Calculated properties

At the HSE06 + one-dimensional multiphonon theory level, the (As_N + N_i) complex in GaN (gallium(III) nitride) (total magnetic moment 1 μB for q = +2 and 0 μB for q = +1) (remark: it has rearranged away from the named sites; one charge is never the lowest (negative U); the pair isn't bound at some charges; such values missed their lab check badly, and real capture can be far faster) shows a direct MPE hole capture cross section at room temperature (initial charge +1) of 1.8e-19 cm², a direct MPE hole capture cross section at 150 K (initial charge +1) of 2.1e-20 cm², a direct MPE hole capture cross section at 450 K (initial charge +1) of 6.6e-19 cm², a direct multiphonon rate coefficient for hole capture at room temperature into the defect with initial charge q = +1 of 1.8e-12 cm³/s and an Ea of the hole-capture cross-section σp(T) around 300 K (initial charge state q = +1) of 0.08 eV. According to r²SCAN + one-dimensional multiphonon theory with HSE06 coupling, W on Hf's site next to a vacancy of O in monoclinic HfO2 (P21/c) (on the O site with 4 Hf neighbours at a mean 2.20 Å, net spin 2 μB at charge 0 and 3 μB at charge -1, in a metastable form at charge -1) (remark: from an extrapolated curve; such values missed their lab check badly, and real capture can be far faster) has a σn(T = 300 K) for direct multiphonon capture of an electron at a defect of charge 0 of 5.9e-16 cm².